We ran PBE+D3(BJ) on TiSnS₃Se (space group P3m1) and found that its mass density is 4.559 g/cm3, its average distance from each atom to its closest neighbor is 2.546 angstrom, its cell length a is 3.501 angstrom, its unit-cell parameter c is 11.73 angstrom and its mean bond length between the Ti site and its 6 nearest neighbours is 2.527 angstrom.
We ran PBE+D3(BJ) on P-gold monobromide (-1% uniaxial strain along [100]) and found that its min. optical phonon freq. at Γ (imag. as negative) is 21.29 cm⁻¹, its mean clamped-ion dielectric constant is 6.365 and its directionally averaged long-wavelength refractive index is 2.523.
We ran DFT (PBE) on RbLiNb₂O₆ (space group R32) (remark: doubtful) and found that its harmonic average of the effective mass of holes over crystal directions is 1.955 m_0.
When BiCu₂Sn (space group Pmmn) is calculated with DFT (PBE), the average DOS within approximately ±0.2 eV of the Fermi level is 0.387 states/eV per atom.
We ran hybrid DFT (HSE06) on MgZn₃S₃Te (space group P3m1) (+3% uniaxial strain along [11-20]) and found that its computed Eg^dir is 1.240 eV.
When SnSiO₄ (space group Cmmm) (-1.5% biaxial strain in the (001) plane, other dimensions held) is calculated with DFT-LDA, the computed energy band gap is 2.8 eV.
We ran HSE06@PBE on CsKS (space group F4̄3m) and found that its computed Eg^dir is 3.580 eV.
When ZnSbAsO (space group P4/nmm) (at 12 GPa) is calculated with DFT (PBEsol), the volume is 15 Å³/atom.
We ran revTPSS on Be₁₂V (space group I4/mmm) (+1% biaxial strain in the (001) plane) and found that its magnetic moment per atom is 0.0 μB per atom.
We ran DFT (PBEsol) on 2H-aluminum nitride and found that its VRH shear modulus G is 119.3 GPa, its Young's modulus (Voigt–Reuss–Hill average) is 299.0 GPa, its single-crystal elastic constant C11 is 379.6 GPa, its single-crystal elastic constant C12 is 137.0 GPa and its single-crystal elastic constant C13 is 107.2 GPa. In experiments on it, the shear modulus is 127 GPa (ceramic, hot pressed, 1% porosity), the Young's modulus is 310 GPa (ceramic, 99.8% purity), the C11 is 410 GPa (wurtzite, 300 K), the C12 is 149 GPa and the C13 is 98.9 GPa (single crystal, ultrasonic pulse-echo).
When ZrNb₂CN₂ (space group P3̄m1) is calculated with DFT (PBE), the average DOS within approximately ±0.2 eV of the Fermi level is 0.383 states/eV per atom, the Drude plasma energy ħω_p averaged over directions is 7.049 eV, the ħω_p,ab is 7.198 eV, the Drude plasma frequency for light polarized along c is 6.741 eV, the ρ0λ averaged over transport directions is 7.771 10⁻¹⁶ Ω m² and the in-plane ρ0 × λ (⊥ c) is 7.410 10⁻¹⁶ Ω m².
We ran PBE+D3(BJ) on trigonal selenium (-2.4% biaxial strain in the (0001) plane) and found that its elastic strain energy is 3.235 meV per atom and its mean in-plane normal stress in the tension-positive convention is -0.882 GPa.
We ran DFT (r2SCAN) on Ba₂BiNbO₆ (space group I4/m) and found that its mass density is 7.084 g/cm3, its average distance from each atom to its closest neighbor is 2.188 angstrom, its cell length a is 6.028 angstrom, its unit-cell parameter c is 8.677 angstrom and its mean bond length between the Ba site and its 8 nearest neighbours is 2.898 angstrom.
We ran DFT-LDA on In₂GaAlAs₄ (space group R3m) (-0.75% uniaxial strain along [0001]) and found that its mean transverse normal strain is 0.175 %.
We ran DFT (PBEsol) on CsRbMnH6 (space group F-43m) and found that its mass density is 2.871 g/cm3, its average distance from each atom to its closest neighbor is 1.968 angstrom, its cell length a is 8.646 angstrom and its mean bond length between the Rb site and its 12 nearest neighbours is 3.100 angstrom.
When RuCoGeSi (space group Pmn21) is calculated with r²SCAN+rVV10, the magnetic moment per atom is 0.2 μB per atom.